Calculations on V2Rh3Pt4 in C2/m with DFT-r2SCAN yield a V magnetic moment of 0.72 Bohr magnetons. Calculations on NaPuVCl6 in P-31c with r2SCAN+U+rVV10 yield a V magnetic moment of 2.48 Bohr magnetons. Calculations on Eu(OH)I in C2/m with DFT-r2SCAN yield a Eu magnetic moment of 6.74 Bohr magnetons. With DFT-r2SCAN, we obtain for YSc2Ir in Cmcm an Y magnetic moment of 0.10 Bohr magnetons and a Sc magnetic moment of 0.14 Bohr magnetons. Calculations on Ag2CuF5 in Pbam with r2SCAN+U yield an Ag magnetic moment of 0.30 Bohr magnetons and a Cu magnetic moment of 0.84 Bohr magnetons. Calculations on Y3Sc in P-6m2 with DFT-r2SCAN yield a Sc magnetic moment of 0.50 Bohr magnetons. With r2SCAN+U, we obtain for CrWMoO6 in P-31c a Cr magnetic moment of 2.45 Bohr magnetons, a W magnetic moment of 0.11 Bohr magnetons and a Mo magnetic moment of 1.79 Bohr magnetons. With r2SCAN+rVV10, we obtain for La5PdBi2 in Pnma a Pd magnetic moment of 0.05 Bohr magnetons. Calculations on LaScMg4 in Cm with DFT-r2SCAN yield a La magnetic moment of 0.03 Bohr magnetons and a Sc magnetic moment of 0.13 Bohr magnetons. With DFT-r2SCAN, we obtain for NbWFe4 in F-43m a Nb magnetic moment of -0.08 Bohr magnetons, a W magnetic moment of 0.20 Bohr magnetons and a Fe magnetic moment of 2.53 Bohr magnetons. With r2SCAN+rVV10, we obtain for Y3ScC2 in C2/m a Sc magnetic moment of 0.05 Bohr magnetons. With DFT-r2SCAN, we obtain for Na2MnCr2Se6 in C2/m a Mn magnetic moment of 3.38 Bohr magnetons and a Cr magnetic moment of 2.92 Bohr magnetons. Calculations on Na2USnTe4 in P2/m with r2SCAN+rVV10 yield a U magnetic moment of 2.18 Bohr magnetons. With r2SCAN+U, we obtain for CsKWF6 in P-31c a W magnetic moment of 0.96 Bohr magnetons and a F magnetic moment of 0.03 Bohr magnetons. With r2SCAN+U, we obtain for LuPu2O6 in Immm a Pu magnetic moment of 3.33 Bohr magnetons. With DFT-r2SCAN, we obtain for LiPa2PuS4 in P2/m a Pu magnetic moment of 4.82 Bohr magnetons. Calculations on Ni2FeGe in F-43m with DFT-r2SCAN yield a Fe magnetic moment of 2.54 Bohr magnetons and a Ge magnetic moment of -0.04 Bohr magnetons. With DFT-r2SCAN, we obtain for La3ScGe2 in Immm a Sc magnetic moment of 0.39 Bohr magnetons and a Ge magnetic moment of -0.06 Bohr magnetons. With DFT-r2SCAN, we obtain for TlCeP2S6 in P2_1/c a Ce magnetic moment of 1.00 Bohr magnetons. With DFT-r2SCAN, we obtain for Ni6Pt2Sb in P-1 a Pt magnetic moment of 0.26 Bohr magnetons. With r2SCAN+U, we obtain for RbBe2VF8 in R-3 a V magnetic moment of 1.55 Bohr magnetons. With DFT-r2SCAN, we obtain for Am2O2Cl in P-3m1 an Am magnetic moment of 5.72 Bohr magnetons and an O magnetic moment of -0.06 Bohr magnetons. Calculations on RbNaNbCl6 in P-31c with r2SCAN+rVV10 yield a Nb magnetic moment of 0.64 Bohr magnetons. Calculations on Cr5Rh in P4/mmm with DFT-r2SCAN yield a Rh magnetic moment of 0.29 Bohr magnetons. With r2SCAN+U, we obtain for LiMnTiF6 in P321 a Mn magnetic moment of 4.26 Bohr magnetons and a Ti magnetic moment of -0.71 Bohr magnetons. With DFT-r2SCAN, we obtain for Sc6TcTl2 in P-62m a Tc magnetic moment of -0.28 Bohr magnetons. Calculations on RhIrPt14 in Amm2 with DFT-r2SCAN yield a Rh magnetic moment of 0.90 Bohr magnetons and an Ir magnetic moment of 0.57 Bohr magnetons. With DFT-r2SCAN, we obtain for Na2Li2IrO4 in C2/m an Ir magnetic moment of 0.48 Bohr magnetons. Calculations on CrCo7 in P-6m2 with DFT-r2SCAN yield a Cr magnetic moment of -2.82 Bohr magnetons. With DFT-r2SCAN, we obtain for Sc4FeBi in C2/c a Fe magnetic moment of -1.93 Bohr magnetons. With DFT-r2SCAN, we obtain for Ti2Fe3Ga in P6_3/mmc a Ti magnetic moment of -1.02 Bohr magnetons, a Fe magnetic moment of 2.23 Bohr magnetons and a Ga magnetic moment of -0.05 Bohr magnetons. With DFT-r2SCAN, we obtain for Y3Fe2B2N3 in I4/mmm a Fe magnetic moment of 1.91 Bohr magnetons and a B magnetic moment of -0.05 Bohr magnetons.